{"formula": "Si2N2O", "sg": "Cmc21", "case": "vacancy of N, in its lowest form at each charge", "xc": "DD-r²SCAN", "remark": "the same atoms are lower as another defect; the supercell may bias an open shell's anisotropy; not checked against measurements", "dE_f/dε for biaxial strain in the (001) plane, tension positive, q = 0 [meV/%]": -42, "strain coefficient of the formation energy for uniaxial stress along [100], tension positive, charge state q = 0 [meV/%]": 9}
{"formula": "TiN(001)/a-HfO₂/TiN(001) stack with 5.2 extra O atoms per nm²", "case": "Ti atom (bonded to 2 O at 1.74 to 1.86 Å and 2 N at 1.96 to 2.00 Å; 1.6 Å from the defect's centre; 1.0 Å outside the electrode's outer plane) at a Ti vacancy (in the electrode's outer plane) in a stack", "xc": "LAK ΔSCF on r²SCAN geometries", "remark": "atoms' shifts narrowly missed their lab check; one small model of the interface; the stack has a lower, rebuilt form; atoms move off their sites", "Ti 2p binding energy shift with respect to the same atom without the defect [eV]": 0.22}
{"formula": "amorphous Al2O3 with 7.2 OH per nm²", "case": "reaction [C2H3O2]* + AlMe3 → Me* + [C2H3O2]AlMe2* (AlMe3 = trimethylaluminium) at a full inhibitor layer of acetic acid (bound by AcOH + OH* → C2H3O2* + H2O; 5.4 per nm²), less one molecule per cell,, 1.11 nm² cell", "xc": "HSE06-D3(BJ)//r²SCAN+rVV10", "remark": "not checked against measurements; one patch of a glass that a learned potential made; the reference layer relaxed to a lower form; the slab has a lower form", "transition-state energy relative to the separated reactants [eV]": 0.50, "activation barrier from the adsorbed state [eV]": 1.98}
{"formula": "amorphous phosphosilicate with a 1:8 phosphorus-to-silicon atom ratio (represented by Si₃₂P₄O₇₄)", "case": "reaction P=O + H2O → P(OH)-OH of one molecule with one P=O bond, at one 1.45 Å bond picked as typical, with the attacked P bonded to O at 1.45, O at 1.57, O at 1.57 and O at 1.58 Å, and the double bond's O to 1 P, before the molecule comes", "xc": "r²SCAN+rVV10", "remark": "the glass is a bond-switching model", "net Bader charge of the phosphorus atom under attack [e]": 3.76, "QTAIM charge of the double-bond oxygen atom [e]": -1.47}
{"formula": "wurtzite GaN", "sg": "P63mc", "case": "Ge on N's site, net spin 2 μB at charge +3 and 3 μB at charge +2", "xc": "r²SCAN", "remark": "one charge is never the lowest (negative U); the same atoms are lower as another defect; the spin is unsure; a lower electronic state was found; one charge would lose its carrier to a band; such energies were too low in their lab check", "vertical optical emission energy, conduction band to defect, charge +3 before capture [eV]": 0.50, "E_abs for hole photoemission to the valence band from q = +3 (vertical) [eV]": 1.86}
{"formula": "gaseous S(OH)2", "case": "name: dihydroxosulfur", "xc": "PBE0-D3(BJ)//ωB97X-D3(BJ)", "remark": "not checked against measurements", "ionization energy without geometry relaxation [eV]": 9.23, "adiabatic ionization energy [eV]": 8.69}
{"formula": "clean RuAl(110)", "case": "N atom (in C6H18N3Sn; bonded to 2 C and Sn; one of 2 alike) of reacted Sn(NMe2)4 (split into C6H18N3Sn (on Al and Ru) and C2H6N (on Al and Ru)), areal coverage of 1.00 per square nanometer", "xc": "r²SCAN ΔSCF on r²SCAN+rVV10 geometries", "remark": "not checked against measurements; other products may be lower", "N 1s binding energy shift with respect to N bound to 2 C and one Sn in gas-phase TDMASn after adding the work function of the adsorbate-free surface [eV]": -1.01, "initial-state contribution to the N 1s core-level shift relative to N bonded to 2 C and Sn in gas-phase Sn(NMe2)4, after adding the work function of the adsorbate-free surface [eV]": 0.76, "final-state (screening) part of the N 1s shift (relative to N bonded to 2 C and Sn in gaseous Sn(NMe2)4, after adding the adsorbate-free surface's work function) [eV]": -1.77}
{"formula": "a rearranged form of bare β-Ga2O3(010), after adsorbing 2.9 H per nm²", "case": "1.37 nm² cell", "xc": "r²SCAN+rVV10", "remark": "a rebuilt layer, which a real surface needn't reach", "valence-band maximum (VBM) of the upper half-slab on the absolute vacuum scale [eV]": -7.06, "lowest unoccupied state in the upper half of the slab, referenced to the vacuum level [eV]": -3.63}
{"formula": "amorphous InGaZnO₄ with a surface OH concentration of 6.9 per nm²", "case": "reaction O-AlMeCl* + H2O → O-AlCl(OH)* + CH4 (co-reactant's ligand exchange; following O-H* + AlMe2Cl → O-AlMeCl* + CH4; the grafted Al is bonded to one O and one OH of the surface), lateral cell area of 1.16 nm²", "xc": "rev-vdW-DF2//r²SCAN+rVV10", "remark": "r2SCAN+rVV10 missed its lab check on barriers; a higher saddle may lie on the way; one patch of a glass that a learned potential made; other bonds change too; the barrier may be largely the molecule's release from another site", "activation energy from the adsorbed state [eV]": 1.15, "transition-state energy relative to the separated reactants [eV]": 0.36, "activation energy of the reverse reaction starting from the adsorbed products [eV]": 1.89, "ΔE‡_overall, largest rise from any state to a subsequent one, desorption step included [eV]": 1.25}
{"formula": "CH₂CHCH(a) → CHCHCH(a) + H(a) on RhAl(110)-Al/Rh", "xc": "rev-vdW-DF2", "remark": "this method missed its lab check", "activation energy from the adsorbed reactant [eV]": 0.56}
{"formula": "S + Br system (two neutral atoms in free space)", "case": "lowest electronic state found, head-on collision, vs. center-of-mass energy", "xc": "scalar-relativistic Hartree-Fock", "remark": "not checked against measurements", "distance of closest approach at 1 eV [angstrom]": 1.790, "distance of closest approach at 3 eV [angstrom]": 1.686, "distance of closest approach at 10 eV [angstrom]": 1.508, "distance of closest approach at 30 eV [angstrom]": 1.296, "distance of closest approach at 100 eV [angstrom]": 1.022, "distance of closest approach at 300 eV [angstrom]": 0.750}
{"formula": "interstitial O atom in a symmetric Mo(110)/amorphous Al₂O₃/Mo(110) structure", "case": "distance to the outermost electrode plane 1.3 Å, interface 2, sheet density 8.9×10¹³ cm⁻²", "xc": "LAK", "remark": "one site in one model; unstable Bader basins", "electrons donated by the defect to the electrode (Bader)": -0.97, "charge state of the O atom by Bader charge partitioning [e]": -1.31}
{"formula": "OH-terminated amorphous HfO₂ (6.7 OH nm⁻²)", "case": "reaction O-H* + HfCp(NMe2)3 → O-Hf(C5H5)(NMe2)2* + HNMe2 (HfCp(NMe2)3 = (cyclopentadienyl)tris(dimethylamido)hafnium) at a full inhibitor layer of methanesulfonic acid (bound by MeSO3H + OH* → CH3SO3* + H2O; 4.2 per nm²), less one molecule per cell,, in-plane cell area 1.19 nm², pressure of the gas 10 Pa", "xc": "transition-state theory on ωB97M-V//r²SCAN+rVV10", "remark": "not checked against measurements; a spectator ligand has slipped on or left its metal; an unconfirmed saddle; one patch of a glass that a learned potential made; the reference layer relaxed to a lower form; with estimated vibrations", "lg(r_net / s⁻¹) per site, competing pathways excluded, T = 150 °C": -16.6, "lg(r_net / s⁻¹) per site, competing pathways excluded, T = 250 °C": -14.8, "lg(r_net / s⁻¹) per site, competing pathways excluded, T = 350 °C": -13.6}
{"formula": "clean CoO(100)", "case": "reaction Co* + NbF5(g) → [1 Nb in Co's place, with 3 F adsorbed]* + CoF2(g) at a top Co atom (originally bonded to 5 O), A = 1.42 nm² per surface cell", "xc": "rev-vdW-DF2//r²SCAN+rVV10", "remark": "not checked against measurements; its electronic state is in doubt", "ΔE_conv [eV]": 0.12}
{"formula": "gaseous SiMe3(NEtMe)⁺", "case": "doublet, cation of: (ethylmethylamino)trimethylsilane", "xc": "ωB97X-D3(BJ)", "q_Hirshfeld(Si) [e]": 0.46, "Hirshfeld charge per methyl ligand [e]": -0.01, "Hirshfeld charge of the ethylmethylamido group [e]": 0.56, "spin population (Hirshfeld) of the silicon atom": 0.03, "Hirshfeld spin population ρ_spin of each coordinated methyl group": 0, "Hirshfeld spin population on the NEtMe ligand": 0.92}
{"formula": "amorphous In-Ga-Zn oxide (In:Ga:Zn = 1:1:4)", "case": "O atom (bonded to 4 Zn; 3.90 Å from the defect) at interstitial H (charge +1; as a hydroxyl; nearest metals Zn at 2.4 Å, Zn at 2.4 Å, Zn at 2.5 Å, Zn at 2.7 Å and Zn at 2.8 Å)", "xc": "r²SCAN", "remark": "such values missed their lab check; a learned potential made the glass", "oxygen-17 quadrupolar coupling C_Q [MHz]": 2.83, "η_Q": 0.68}
{"formula": "cubic boron monoarsenide", "sg": "F4̄3m, No. 216", "case": "substitutional Mo impurity at the B site, defect charge +1, spin moment 2 μ_B, concentration 1·10²⁰ cm⁻³, neglecting scattering by free electrons and holes", "xc": "HSE06 (partly with r²SCAN force constants) + T-matrix and Boltzmann transport", "remark": "the same calculation in r2SCAN missed its lab check on dopants that give free carriers; leaves out scattering by the defect's spin or reorientation; from a small supercell, whose images affect the defect strongly", "LTC at room temperature with the defect modelled solely by its mass difference ΔM [W m⁻¹ K⁻¹]": 185, "LTC at room temperature with the defect modelled solely by changes in interatomic force constants [W m⁻¹ K⁻¹]": 134}
{"formula": "Σ9(221)[11̄0] symmetric tilt GB in fcc Au", "xc": "LAK + Landauer transport", "remark": "the same calculation in r2SCAN missed its lab check", "resistance–area product (RA) [fΩ m²]": 0.333, "electron reflection coefficient R (mean) [%]": 22.6, "Landauer conductance divided by cross-sectional area [×10¹⁵ S/m²]": 0.6785}
{"formula": "the gas-phase dissociative ionization e⁻ + Ag(allyl) → Ag + allyl⁺ + 2 e⁻", "xc": "PBE0-D3(BJ)//ωB97X-D3(BJ)", "remark": "not checked against measurements", "thermodynamic threshold (T = 0 K) [eV]": 9.33}
{"formula": "CHF3 adsorbed on AlN(0001), with NH2 on three in four of the top Al atoms and NH3 on the rest", "case": "coverage 1.00 per nm², intact", "xc": "r²SCAN+rVV10", "remark": "not checked against measurements; the slab has an unscreened polarization field", "adsorbate binding energy E_b (more negative = stronger binding) [eV]": -0.27}
{"formula": "MoF6 adsorbed on Mo(111)", "xc": "optB88-vdW//rev-vdW-DF2", "remark": "the same calculation in rev-vdW-DF2 missed its lab check", "adsorption energy ΔE_ads (exothermic negative) [eV]": -3.51, "formation energy relative to Mo(s), HF(g) and H₂(g) [eV]": -5.39}
{"formula": "6.25 cat.% La + 3.12 cat.% Ce co-doped tetragonal HfO₂ (P42/nmc) with compensating O vacancies on 1.56% of O sites", "case": "relaxed lattice parameters and positions (zero stress), one Hf₂₉La₂CeO₆₃ SQS, no configurational averaging", "xc": "HSE06 on r²SCAN+rVV10 geometries", "remark": "not checked against measurements; the tetragonal cell is distorted, and is tetragonal only on average", "energy of the highest filled state with respect to the polar Pca2_1 phase's, with the anions as the alignment reference [eV]": 0.17, "conduction band minimum relative to that of the polar Pca21 phase (aligned at the anions) [eV]": -0.43}
{"formula": "monoclinic zirconium(IV) oxide", "case": "interstitial C, charge -1, spin 1/2, about C1 symmetry, nucleus: O with 1 C at 1.40 Å and 3 Zr at 2.12 to 2.34 Å, 1.4 Å from the atom with the most spin", "xc": "r²SCAN on HSE06 geometries", "remark": "this charge is never the stable one", "e²qQ/h for ¹⁷O [MHz]": -4.66, "site spin magnetisation (Voronoi-cell integration) [electrons]": 0.136}
{"formula": "gas-phase reaction [InI3]2 → 2 InI3", "xc": "a collision-limit estimate on ωB97M(2)//PBE0-D3(BJ)", "remark": "not checked against measurements", "upper limit of log10 k∞ (k∞ in s⁻¹) at 200 °C": 7.6, "upper limit of log10 k∞ (k∞ in s⁻¹) at 300 °C": 9.6, "upper limit of log10 k∞ (k∞ in s⁻¹) at 400 °C": 11.0}